compound & system & method & remark & position of the reacted slab's lowest empty electronic state relative to E$_{vac}$ after release of any product gas [eV] \\
\hline
Si(111), with one H on each top Si atom & reaction Si-H* + AlCl3 → Si-AlCl2* + HCl (ligand exchange on a hydrogen-ended surface), 1.15 nm² cell & HSE06-D3(BJ)//r2SCAN+rVV10 & its k-points omit Γ, so the gap may be too wide & -3.86 \\